{"compound": "RbTe6", "space_group": "C2/c", "method": "r²SCAN+rVV10", "electrons per atom (filled shells, Rb 4p)": 6.0, "band centre from the Fermi level (filled shells, Rb 4p) [eV]": -11.45, "electrons per atom (filled shells, Te 5s)": 1.9, "band centre from the Fermi level (filled shells, Te 5s) [eV]": -11.37, "electrons per atom (filled shells, Te 5p)": 4.1, "band centre from the Fermi level (filled shells, Te 5p) [eV]": -2.98}
{"compound": "ZnPb₂F₆", "space_group": "P4₂/ncm, No. 138", "method": "DFT-r2SCAN", "electrons per atom (filled shells, F 2p)": 5.7, "band centre from the valence band top (filled shells, F 2p) [eV]": -2.92}
{"compound": "Ir₅Mn₂SiB₂", "space_group": "P4/mbm, No. 127", "method": "DFT-r2SCAN", "electrons per atom (filled shells, Mn 3d)": 5.5, "band centre from the Fermi level (filled shells, Mn 3d) [eV]": -3.23, "electrons per atom (filled shells, Ir 5d)": 8.0, "band centre from the Fermi level (filled shells, Ir 5d) [eV]": -4.01, "electrons per atom (filled shells, Si 3p)": 2.8, "band centre from the Fermi level (filled shells, Si 3p) [eV]": -5.80}
{"compound": "Mn₂AcTlO₆", "space_group": "Imm2, No. 44", "method": "r²SCAN+U", "electrons per atom (filled shells, Ac 6d)": 1.1, "band centre from the Fermi level (filled shells, Ac 6d) [eV]": -4.41, "electrons per atom (filled shells, Ac 5f)": 0.5, "band centre from the Fermi level (filled shells, Ac 5f) [eV]": -4.17, "electrons per atom (filled shells, O 2p)": 4.9, "band centre from the Fermi level (filled shells, O 2p) [eV]": -3.83}
{"compound": "HfMg₁₅", "space_group": "P6̄m2, No. 187", "method": "DFT-r2SCAN", "electrons per atom (filled shells, Hf 5d)": 4.1, "band centre from the Fermi level (filled shells, Hf 5d) [eV]": -1.14}
{"compound": "Ti2NbP", "space_group": "Pnma", "method": "DFT-r2SCAN", "electrons per atom (filled shells, Ti 3d)": 3.0, "band centre from the Fermi level (filled shells, Ti 3d) [eV]": -1.67, "electrons per atom (filled shells, Nb 4d)": 4.4, "band centre from the Fermi level (filled shells, Nb 4d) [eV]": -2.02, "electrons per atom (filled shells, P 3p)": 3.8, "band centre from the Fermi level (filled shells, P 3p) [eV]": -4.61}
{"compound": "Sn₁₃Fe₂", "space_group": "P1̄, No. 2", "method": "DFT-r2SCAN", "electrons per atom (filled shells, Fe 3d)": 7.0, "band centre from the Fermi level (filled shells, Fe 3d) [eV]": -2.13, "electrons per atom (filled shells, Sn 5s)": 1.5, "band centre from the Fermi level (filled shells, Sn 5s) [eV]": -7.11, "electrons per atom (filled shells, Sn 5p)": 2.5, "band centre from the Fermi level (filled shells, Sn 5p) [eV]": -3.05}
{"compound": "IrRuLaSi₂", "space_group": "I4̄m2, No. 119", "method": "DFT-r2SCAN", "electrons per atom (filled shells, La 5d)": 2.2, "band centre from the Fermi level (filled shells, La 5d) [eV]": -3.02, "electrons per atom (filled shells, La 4f)": 0.2, "band centre from the Fermi level (filled shells, La 4f) [eV]": -2.27, "electrons per atom (filled shells, Ru 4d)": 7.5, "band centre from the Fermi level (filled shells, Ru 4d) [eV]": -2.65}
{"compound": "SrZnSi2", "space_group": "Cmcm", "method": "DFT-r2SCAN", "electrons per atom (filled shells, Zn 3d)": 9.9, "band centre from the Fermi level (filled shells, Zn 3d) [eV]": -8.00, "electrons per atom (filled shells, Si 3p)": 3.5, "band centre from the Fermi level (filled shells, Si 3p) [eV]": -3.20}
{"compound": "AlY₃O₆", "space_group": "Cmc2₁, No. 36", "method": "DFT-r2SCAN", "electrons per atom (filled shells, Y 4d)": 1.2, "band centre from the valence band top (filled shells, Y 4d) [eV]": -2.35, "electrons per atom (filled shells, Al 3p)": 0.7, "band centre from the valence band top (filled shells, Al 3p) [eV]": -3.03, "electrons per atom (filled shells, O 2p)": 5.0, "band centre from the valence band top (filled shells, O 2p) [eV]": -1.84}
{"compound": "Ca2NiAl4Ge2", "space_group": "I4/mmm", "method": "DFT-r2SCAN", "electrons per atom (filled shells, Ni 3d)": 8.9, "band centre from the Fermi level (filled shells, Ni 3d) [eV]": -2.97, "electrons per atom (filled shells, Al 3p)": 2.2, "band centre from the Fermi level (filled shells, Al 3p) [eV]": -4.29, "electrons per atom (filled shells, Ge 4s)": 1.5, "band centre from the Fermi level (filled shells, Ge 4s) [eV]": -8.79}
{"compound": "Al₂GaInS₆", "space_group": "C2/c, No. 15", "method": "DFT-r2SCAN", "electrons per atom (filled shells, Al 3p)": 1.6, "electrons per atom (filled shells, S 3p)": 4.7, "band centre from the valence band top (filled shells, S 3p) [eV]": -2.31}
{"compound": "GaCr₂V₄", "space_group": "R3̄m, No. 166", "method": "DFT-r2SCAN", "electrons per atom (filled shells, Ga 4p)": 2.8, "band centre from the Fermi level (filled shells, Ga 4p) [eV]": -2.86}
{"compound": "Cu₂CmO₄", "space_group": "I4₁/a, No. 88", "method": "r²SCAN+U", "electrons per atom (filled shells, O 2p)": 4.9, "band centre from the valence band top (filled shells, O 2p) [eV]": -3.07}
{"compound": "RuRhNiO₆", "space_group": "P3̄1c, No. 163", "method": "r²SCAN+U", "electrons per atom (filled shells, Ni 3d)": 8.1, "band centre from the valence band top (filled shells, Ni 3d) [eV]": -3.04, "electrons per atom (filled shells, Rh 4d)": 6.8, "band centre from the valence band top (filled shells, Rh 4d) [eV]": -3.72, "electrons per atom (filled shells, Ru 4d)": 5.6, "band centre from the valence band top (filled shells, Ru 4d) [eV]": -3.87}
{"compound": "Ru5GaGe4", "space_group": "P4/mmm", "method": "DFT-r2SCAN", "electrons per atom (filled shells, Ru 4d)": 7.5, "band centre from the Fermi level (filled shells, Ru 4d) [eV]": -2.65, "electrons per atom (filled shells, Ga 4s)": 1.0, "band centre from the Fermi level (filled shells, Ga 4s) [eV]": -7.70, "electrons per atom (filled shells, Ga 4p)": 2.0, "band centre from the Fermi level (filled shells, Ga 4p) [eV]": -4.34}
{"compound": "C₂₆H₃₄N₄", "space_group": "P1̄, No. 2", "method": "r²SCAN+rVV10", "electrons per atom (filled shells, C 2p)": 2.8, "band centre from the valence band top (filled shells, C 2p) [eV]": -5.58, "electrons per atom (filled shells, H 1s)": 0.7, "band centre from the valence band top (filled shells, H 1s) [eV]": -5.91, "electrons per atom (filled shells, N 2p)": 3.4, "band centre from the valence band top (filled shells, N 2p) [eV]": -4.11}
{"compound": "MnGeO₄", "space_group": "Cmmm, No. 65", "method": "r²SCAN+U", "electrons per atom (filled shells, Mn 3d)": 4.8, "band centre from the valence band top (filled shells, Mn 3d) [eV]": -4.41, "electrons per atom (filled shells, Ge 4s)": 0.6, "band centre from the valence band top (filled shells, Ge 4s) [eV]": -8.45, "electrons per atom (filled shells, Ge 4p)": 0.9, "band centre from the valence band top (filled shells, Ge 4p) [eV]": -5.36}
{"compound": "Mn₂K₂RbF₇", "space_group": "I4/mmm, No. 139", "method": "r²SCAN+U", "electrons per atom (filled shells, F 2p)": 5.8, "band centre from the valence band top (filled shells, F 2p) [eV]": -3.95}
{"compound": "Bi₂LiRb₅", "space_group": "P6₃/mmc, No. 194", "method": "r²SCAN+rVV10", "electrons per atom (filled shells, Rb 4p)": 6.0, "band centre from the valence band top (filled shells, Rb 4p) [eV]": -12.25, "electrons per atom (filled shells, Bi 6s)": 1.8, "band centre from the valence band top (filled shells, Bi 6s) [eV]": -9.11, "electrons per atom (filled shells, Bi 6p)": 4.7, "band centre from the valence band top (filled shells, Bi 6p) [eV]": -0.49}
{"compound": "CrPt6Sn", "space_group": "P4/mmm", "method": "DFT-r2SCAN", "electrons per atom (filled shells, Cr 3d)": 4.9, "band centre from the Fermi level (filled shells, Cr 3d) [eV]": -2.00, "electrons per atom (filled shells, Pt 5d)": 9.0, "band centre from the Fermi level (filled shells, Pt 5d) [eV]": -3.50, "electrons per atom (filled shells, Sn 5s)": 1.4, "band centre from the Fermi level (filled shells, Sn 5s) [eV]": -8.34}
{"compound": "Zn₂ZrLa", "space_group": "P4/mmm, No. 123", "method": "DFT-r2SCAN", "electrons per atom (filled shells, La 5d)": 2.7, "band centre from the Fermi level (filled shells, La 5d) [eV]": -1.58, "electrons per atom (filled shells, La 4f)": 0.2, "band centre from the Fermi level (filled shells, La 4f) [eV]": -0.99, "electrons per atom (filled shells, Zr 4d)": 3.5, "band centre from the Fermi level (filled shells, Zr 4d) [eV]": -1.65}
{"compound": "Co₄Ho₃Ge₁₃", "space_group": "Pm3̄n, No. 223", "method": "DFT-r2SCAN", "electrons per atom (filled shells, Ho 5d)": 2.3, "band centre from the Fermi level (filled shells, Ho 5d) [eV]": -3.76, "electrons per atom (filled shells, Co 3d)": 8.0, "band centre from the Fermi level (filled shells, Co 3d) [eV]": -2.16, "electrons per atom (filled shells, Ge 4s)": 1.5, "band centre from the Fermi level (filled shells, Ge 4s) [eV]": -8.51}
{"compound": "InZnPdIr", "space_group": "Pmmm, No. 47", "method": "DFT-r2SCAN", "electrons per atom (filled shells, Ir 5d)": 8.4, "band centre from the Fermi level (filled shells, Ir 5d) [eV]": -2.49, "electrons per atom (filled shells, Pd 4d)": 9.4, "band centre from the Fermi level (filled shells, Pd 4d) [eV]": -3.44, "electrons per atom (filled shells, Zn 3d)": 10, "band centre from the Fermi level (filled shells, Zn 3d) [eV]": -7.43}